Computed values

r²SCAN predicts that rhombohedral Ga3AlPAs3 [R3m] (+2.4% (11-20) biaxial strain, out-of-plane dimension fixed) has a calculated Eg of 1.00 eV. r²SCAN+rVV10 gives 1T-VSe2 [P-3m1] (+4.5% [1-100]/[11-20] shear strain) a magnetic moment of 0.36 μB/atom. HSE06 gives tetragonal Ca3CuAg2 [P4/mmm] a calculated Eg of 0.00 eV. AM05 predicts that trigonal SrBeSbH [P3m1] has a calculated Eg of 1.38 eV.